According to PET-OMat-S (machine-learned potential), Zn2Pt3V (P4/mmm, #123) has an E_f of -0.56 eV/atom.
At the PET-OMAD-S (machine-learned potential) level, GaAl2P2Sb (Imm2) shows an E_f of -0.34 eV/atom.
At the HSE06 level, BiNa2Cs (Pmmn, #59) shows an E_f of -0.45 eV/atom.
According to r2SCAN, AlSrCsI6 (P312, #149) has an E_f of -1.49 eV/atom.
According to WC, SrLi2O2 (P-3m1, #164) (remark: doubtful: it includes the strain energy of another functional's geometry) has an E_f of -2.19 eV/atom.
At the r2SCAN level, Cu10PtCo (C2/m, #12) shows an E_f of -0.01 eV/atom.
At the r²SCAN+D3(BJ) level, SrBaNa2Sb2 (P-4m2, #115) shows an E_f of -0.98 eV/atom.
At the LDA level, Ga3N2As (P63mc) shows an E_f of -0.32 eV/atom.
At the PBEsol level, TaHf3C4 (Pm-3m) shows an E_f of -0.94 eV/atom.
According to LDA, Ga2CuCo (I-4m2, #119) has an E_f of -0.21 eV/atom.
According to PBEsol, Ag10SiGe (Imm2, #44) has an E_f of 0.06 eV/atom.
According to PBEsol, Al2BaPo4 (I422, #97) has an E_f of -0.60 eV/atom.
According to r2SCAN, Zn5S4Se (Cm, #8) has an E_f of -0.96 eV/atom.
At the MACE-MPA-0 (machine-learned potential) level, LiGeNO (Pmmn) shows an E_f of -1.07 eV/atom.
According to PBEsol, Ta2LuLaO8 (C2, #5) has an E_f of -3.27 eV/atom.
According to rVV10, ZrLu2N2 (R-3m, #166) has an E_f of -1.43 eV/atom.
According to TM, NiNbB4 (Cmmm, #65) (remark: doubtful: it includes the strain energy of another functional's geometry) has an E_f of -0.40 eV/atom.
At the PET-MAD-S 1.6 (machine-learned potential) level, AlGa4P2N2Sb (Imm2, #44) shows an E_f of -0.34 eV/atom.
According to HSE06, NiCo2VTa2 (C2/m, #12) has an E_f of -0.01 eV/atom.
At the MACE-MPA-0 (machine-learned potential) level, VAl (Cm) shows an E_f of -0.19 eV/atom.
According to SevenNet-l3i5+D3(BJ) (machine-learned potential), HfAs2O6F2 (P-3m1, #164) has an E_f of -2.05 eV/atom.
According to r2SCAN, LiYSTe (R-3m, #166) has an E_f of -1.81 eV/atom.
According to MS-B86bl, Ru3Nb (I4/mmm, #139) (remark: doubtful: it includes the strain energy of another functional's geometry) has an E_f of -0.09 eV/atom.
At the MACE-MPA-0 (machine-learned potential) level, PbTi3 (Cmcm, #63) shows an E_f of -0.07 eV/atom.
According to HSE06, Ti4Mo4C3N (I4mm) has an E_f of -0.78 eV/atom.
At the PET-OMat-S (machine-learned potential) level, Al2V3Nb3 (I4mm, #107) shows an E_f of -0.12 eV/atom.
According to PBEsol, BiLuO3 (R3c, #161) has an E_f of -2.40 eV/atom.
According to MACE-MPA-0 (machine-learned potential), YIn3O6 (R3) has an E_f of -2.20 eV/atom.
At the HSE06+D3(BJ) level, V2TiS3Se3 (P3m1, #156) (remark: doubtful: it includes the strain energy of another functional's geometry) shows an E_f of -1.11 eV/atom.
At the PBEsol level, PbAg2S3 (Cmc2_1, #36) shows an E_f of -0.09 eV/atom.
At the HSE06 level, In2CdPt9 (P-3m1, #164) shows an E_f of -0.44 eV/atom.
At the MACE-MPA-0 (machine-learned potential) level, Mg2SnSiP4 (I-4) shows an E_f of -0.39 eV/atom.